Simulation summary

LaRu2As2 [I4/mmm], crystal structure from r2SCAN; r2SCAN+SOC + Boltzmann transport with a constant mean free path (remark: not checked against measurements); transverse orbital magnetoresistance Δρ/ρ at Bλ = 100 T nm (averaged over three axes) 0.43 %; transverse orbital magnetoresistance Δρ/ρ at Bλ = 1000 T nm (averaged over three axes) 18 %; longitudinal orbital MR ratio [ρ(B) − ρ(0)]/ρ(0) at Bℓ = 100 T nm, three-axis mean 0.18 %; longitudinal orbital MR ratio [ρ(B) − ρ(0)]/ρ(0) at Bℓ = 1000 T nm, three-axis mean 9.8 %
gas-phase reaction NBr2 → NBr + Br; a collision-limit estimate on ωB97M(2)//PBE0-D3(BJ) (remark: not checked against measurements); upper bound on log10(k∞/s⁻¹) at 200 °C -1.0; upper bound on log10(k∞/s⁻¹) at 300 °C 1.9; upper bound on log10(k∞/s⁻¹) at 400 °C 4.0
clean (001) surface of GaAs in the c(4×4)β structure, reaction H2(g) → H* + H* (dissociative adsorption) at the two atoms of one dimer (bare As and bare As), dimer at the centre of its block, simulation cell of 1.28 nm²; RPBE//r2SCAN+rVV10 (remark: r2SCAN+rVV10 missed its lab check on barriers); ΔE‡ (from the adsorbed state) 2.22 eV; TS energy vs. separated reactants 2.26 eV; ΔE‡_overall, largest rise from any state to a subsequent one 2.26 eV
dissociation of SnH(SiH3)⁻ into Sn(SiH3) and H⁻ in the gas phase; ωB97M-V//ωB97X-D3(BJ) (remark: not checked against measurements); 0 K dissociation energy 3.35 eV